Crystal  Space group  System  Theory  Remark  Substitution energy [eV]
SnCSi  P3m1, #156  In<sub>Sn</sub> (4-fold site), 1 of 8 replaced  PET-MAD-S 1.6 (machine-learned potential)  -  0.24
ordered Ge<sub>0.2</sub>Si<sub>0.8</sub>C  P3m1, #156  Al<sub>Si</sub> (site 2 of 4), 1 of 16 replaced  PET-MAD-S 1.6 (machine-learned potential)  -  1.07
AlZr  P-6m2, #187  W<sub>Zr</sub>, 1 of 18 replaced  r²SCAN+rVV10  doubtful: it includes the strain energy of another functional's geometry  0.64
MgZn<sub>5</sub>Te<sub>6</sub>  P1, #1  I<sub>Te</sub> (site 6 of 6), 1 of 12 replaced  GGA-PBEsol  doubtful  0.90
MgPb<sub>3</sub>O<sub>4</sub>  P4mm, #99  Tl<sub>Pb</sub> (site 3 of 3), 1 of 12 replaced  LAK  doubtful: it includes the strain energy of another functional's geometry  1.94
BN  P-6m2, #187  Si<sub>N</sub> (site 1 of 2), 1 of 24 replaced  DFT-LDA  doubtful: it includes the strain energy of another functional's geometry  8.87
YInScAlO<sub>6</sub>  R3, #146  Zn<sub>Al</sub>, 1 of 4 replaced  SevenNet-l3i5 (machine-learned potential)  -  4.94
W<sub>2</sub>B  I4/mcm, #140  Mo<sub>W</sub>, -2% (001) epitaxial strain, dopant fraction 1/16  rSCAN  doubtful: it includes the strain energy of another functional's geometry  -0.12
Si  -  B<sub>Si</sub>, 1 of 54 replaced  PET-OMat-S (machine-learned potential)  -  0.51
La2O3  P-3m1  N substituting for O (6-fold site), under -1% of biaxial strain in the (0001) plane, 1 in 18  GGA-PBE  doubtful: it includes the strain energy of another functional's geometry  5.08
AlB3N4  Pm  Ge substituting for Al, 1 in 4  DFT-LDA  doubtful: it includes the strain energy of another functional's geometry  4.12
In<sub>5</sub>AlAs<sub>6</sub>  P1, #1  Pb<sub>In</sub> (site 2 of 5), 1 of 20 replaced  r2SCAN meta-GGA  doubtful  1.35
ordered Ge<sub>0.875</sub>Si<sub>0.125</sub>  R3, #146  As<sub>Si</sub>, 1 of 4 replaced  AM05  doubtful: it includes the strain energy of another functional's geometry  0.01
corundum-type Ga<sub>2</sub>O<sub>3</sub>  -  Mg<sub>Ga</sub>, 1 of 16 replaced  MACE-MPA-0 (machine-learned potential)  -  -0.57
FeIn<sub>2</sub>S<sub>4</sub>  I4<sub>1</sub>/amd, #141  Au<sub>Fe</sub>, 1 of 4 replaced  GGA-PBE  -  0.53
ordered Ga<sub>0.6</sub>Al<sub>0.4</sub>As  R3m, #160  Se<sub>As</sub> (site 1 of 5), 1 of 20 replaced  GGA-PBEsol  doubtful  0.30
ordered Ga<sub>0.5</sub>Al<sub>0.5</sub>P  P3m1, #156  Mg<sub>Al</sub> (site 2 of 3), 1 of 9 replaced  GGA-PBEsol  doubtful  1.19
AlN  -  C<sub>N</sub>, 1 of 18 replaced  MACE-MPA-0 (machine-learned potential)  -  3.54
Ta<sub>2</sub>NbC<sub>3</sub>  P-3m1, #164  W<sub>Nb</sub>, 1 of 4 replaced  PET-MAD-S 1.6 (machine-learned potential)  -  1.83
NbSSe  P-6m2, #187  Cl<sub>Se</sub>, 1 of 8 replaced  PET-OMat-S (machine-learned potential)  doubtful: it includes the strain energy of another functional's geometry  -1.10
Ga4AlP5  Cm  As substituting for P (site 4 of 5), 1 in 15  SCAN  doubtful: it includes the strain energy of another functional's geometry  0.30
tetragonal BaO<sub>2</sub>  I4/mmm, #139  Sr<sub>Ba</sub>, 1 of 8 replaced  SevenNet-0 (machine-learned potential)  -  0.16
CdHg<sub>2</sub>Te<sub>3</sub>  C2, #5  Mg<sub>Hg</sub>, 1 of 8 replaced  GGA-PBE  -  -1.17
MoSeTe  P-3m1, #164  S<sub>Se</sub>, 1 of 8 replaced  PET-OMAD-S+D3(BJ) (machine-learned potential)  -  -0.48